## WFe₃ (Pm3̄m), (111) surface plane, 6.2 Å thick layer
r2SCAN results
magnetic moment per atom: 1.13 Bohr magnetons per atom

## Mg₃RhPt₂ (P3̄m1)
r2SCAN+SOC results
remark: doubtful: it includes the strain energy of another functional's geometry
E_form: -0.77 eV atom⁻¹

## OsRuRh₈ (P2/m)
PBEsol results
bulk elastic modulus: 312 GPa

## PtPd (P6̄m2), (112̄0) surface plane, 9.5 Å thick layer
LDA results
electron work function: 5.41 eV

## Pt5PdGe2Si (Amm2)
PBEsol results
bulk elastic modulus: 218 GPa

## Mg₄YCu (Cmmm), Cd substitutional on Mg (site 2 of 6), 1/32 substitution
HSE06 results
DOS within ~0.4 eV of EF: 0.447 states/eV per atom

## Ca₂Pt₂Ge (Fdd2), (100) surface plane, 4.9 Å thick layer
PBEsol results
surface energy per unit area: 1.24 J/m^2

## La₂Au₄Ag₃ (Fmmm)
PBEsol results
DOS within ~0.2 eV of EF: 0.531 states/eV per atom

## Sn₂Se₃ (R3̄m), two-dimensional crystal, 3-layer stack
LDA results
DOS within ~0.2 eV of EF: 0.417 states/eV per atom

## AlB2-type YB₂, Bi substitutional on Y, 1/8 substitution
LDA results
DOS within ~0.4 eV of EF: 0.307 states/eV per atom

## YPd2Si2 (I4/mmm), (100) surface, 8.2 Å film
r2SCAN+SOC results
surface energy per unit area: 1.68 J/m^2

## K₃InBr₄ (I4/mmm), (100) surface plane, 9.8 Å thick layer
MACE-MPA-0 (machine-learned potential) results
surface energy per unit area: 0.09 J/m^2

## KZn₄P₃ (R3̄m), (112̄0) surface plane, 6.0 Å thick layer
r2SCAN results
E_vac − E_VBM: 4.44 eV

## Ga₅P₄As (I4̄m2)
r2SCAN results
volume: 20.7 A^3/atom

## MoCuAl4 (I4/mmm), Ge substituting for Al, 1 in 16
PBEsol results
substitutional energy: 0.24 eV

## V₆AlSn (Pm3̄)
optB86b-vdW results
DOS within ~0.4 eV of EF: 1.440 states/eV per atom